Cl-modified NiAl(110) (4.3 Cl nm⁻² added to the bare surface), recoil ejection of Al from the surface, kick along the outward normal to the Al atom, which has 6 Al-Ni, 4 Al-Al and 1 Al-Cl bonds to the surface and lies 1.92 Å below the highest atom, 0.92 nm² cell at 0 K, one trajectory after a recoil of 9.264 eV by r²SCAN molecular dynamics -> instantaneous restoring force experienced by Al at time 62.24 fs 0.89 eV/Å, instantaneous restoring force experienced by Al at time 75.4 fs 0.83 eV/Å, instantaneous restoring force experienced by Al at time 89.4 fs 0.72 eV/Å, instantaneous restoring force experienced by Al at time 104.1 fs 0.50 eV/Å, instantaneous restoring force experienced by Al at time 121.49 fs 0.36 eV/Å, instantaneous restoring force experienced by Al at time 141.69 fs 0.20 eV/Å